Calculated properties

β-quartz-type aluminum orthophosphate by r2SCAN -> energy above hull 14 meV/atom, cohesive energy 5.90 eV/atom, density 2.37 g/cm³ [experimental value: AlPO4 (phase not stated): density = 2.56 g/cm³ (296 K)]
gallium monosulfide in No. 166 by r²SCAN+rVV10 -> energy above hull 6 meV/atom, cohesive energy 3.82 eV/atom, density 3.91 g/cm³ [experimental value: GaS (hexagonal (lamellar), P63/mmc): density = 3.86 g/cm³]